When a silver dopant on a hafnium site in monoclinic HfO₂ (#14) (total magnetic moment 1 μB for q = 0 and 0 μB for q = -1) is calculated with HSE06 (remark: one charge is never the lowest (negative U); such energies were too low in their lab check), the classical (Franck-Condon) emission energy for radiative electron capture at charge 0 is 3.15 eV.